[ωB97X-D3(BJ)] encounter complex of ScBr3 and CH3CH(CH3)OH in the gas-phase protolysis yielding Sc(CH3CH(CH3)O)Br2 and HBr, singlet state: distance between the Sc and Br atoms whose bond is broken in the reaction = 2.45 Å, Mayer bond order of the reaction's scissile Sc–Br bond = 1.02, distance between the H and O atoms whose bond is broken in the reaction = 0.97 Å, Mayer bond order of the reaction's scissile H–O bond = 0.93, r(Sc–O) for the bond made in the reaction = 2.12 Å, Mayer bond order of the new Sc–O bond made by the reaction = 0.37